Calculated properties

r2SCAN meta-GGA gives AlGe2Ru3 (Cmmm) a volume of 13.4 Å³/atom. HSE06 hybrid DFT gives Cu2GaO4Sc (P-3m1) a volume of 11.9 Å³/atom. a learned potential, on slabs that it relaxed and DFT didn't gives cubic SrTiO3 (Pm-3m) a mean surface energy of the equilibrium shape, from slabs that a learned potential relaxed and DFT didn't of 1.36 J/m², a share of the equilibrium shape on its main form of face, from slabs that a learned potential relaxed and DFT didn't of 42 %, a flatness of the equilibrium shape, from slabs that a learned potential relaxed and DFT didn't of 1, an elongation of the equilibrium shape, from slabs that a learned potential relaxed and DFT didn't of 1 and a sphericity of the equilibrium shape, from slabs that a learned potential relaxed and DFT didn't of 0.97. r²SCAN+rVV10 predicts that Br4Nb3Se8 (P2/m) has a mean surface energy of the equilibrium shape of 0.20 J/m², a share of the equilibrium shape on its main form of face of 33 %, a flatness of the equilibrium shape of 1.57, an elongation of the equilibrium shape of 1.52, a sphericity of the equilibrium shape of 0.85 and a formation energy of a 5 nm particle of -0.747 eV per atom. r2SCAN meta-GGA gives CaNi (R-3m) an energy of formation of -0.12 eV/atom. r²SCAN+rVV10 predicts that O8Pa3Tl (P-3m1) has a shear modulus of 44 GPa and a Young's modulus of 114 GPa. RPBE gives a (110)-oriented Fe2GaIr4Li surface (I4_1/amd) an adsorption energy of CO by RPBE of -2.07 eV. HSE06 hybrid DFT gives CdLi2Se4Si (I-4) a theoretical band gap of 3.44 eV. r²SCAN+rVV10 gives a (01-12)-oriented Ca5SnTe6 surface (P-3m1) a surface energy of 0.55 J/m2. r²SCAN+rVV10 predicts that CsScO2 (C2/c) has an energy of formation of -2.77 eV/atom. r2SCAN meta-GGA gives HfNSc2 (R-3m) (remark: the magnetic order is undecided) a largest atomic moment of 0.40 μB, a magnetisation of 0.00 T, a size of the spin polarisation at Fermi level of 0.00 % and a lead of parallel spins over the best other order of -2 meV per magnetic atom. r²SCAN+rVV10 predicts that the (111) surface of CsYTe4 (P4/nbm) has a surface energy of 0.44 J/m2.